Crystal & Symmetry & Case & Theory & Result \\
\hline
NaI & Fm-3m & - & LDA & harmonic mean of the directional hole effective masses 0.674 m₀ \\
Cs2AgBiCl6 double perovskite & Fm-3m & at 4 GPa & PBEsol & harmonic mean of the directional hole effective masses 0.330 m₀ \\
rock-salt CsF & Fm-3m & -3% biaxial strain in the (001) plane, other dimensions held & r2SCAN & harmonic mean of the directional hole effective masses 1.675 m₀; avg. in-plane stress (+ = tension) -2.494 GPa \\
zinc-blende AlAs & F-43m & at 0.5 GPa & revPBE & harmonic mean of the directional hole effective masses 0.243 m₀ \\
GaB$_{2}$N$_{2}$P & I-4m2 & using the AlB$_{2}$N$_{2}$P cell parameters & PBEsol & harmonic mean of the directional hole effective masses 0.330 m₀ \\
ZnMgSe$_{2}$ & P3m1 & +1% (0001) biaxial strain & PBEsol+D3 & harmonic mean of the directional hole effective masses 0.370 m₀; strain energy 1.305 meV/atom; avg. in-plane stress (+ = tension) 0.882 GPa \\
ZnCdSnTe$_{3}$ & P3m1 & - & PBEsol & harmonic mean of the directional hole effective masses 0.391 m₀ \\
Na2In2Se3S & Cm & - & LDA & harmonic mean of the directional hole effective masses 0.614 m₀; ΔH$_{mix}$ relative to NaInS$_{2}$ (R-3m) and NaInSe$_{2}$ (R-3m) 5.919 meV/atom \\